Calculated properties

TaWS4, sheet
functional: PET-OMAD-S (machine-learned potential)
average in-plane Young's modulus of the sheet: 101.5 N/m

GaInSe2, sheet
functional: DFT (PBEsol)
average in-plane Young's modulus of the sheet: 59.01 N/m

Sn3HfSe2S6, sheet
functional: PET-OMat-S (machine-learned potential)
average in-plane Young's modulus of the sheet: 57.75 N/m

HfSSe, sheet
functional: CHGNet 0.3.0 (machine-learned potential)
average in-plane Young's modulus of the sheet: 24.10 N/m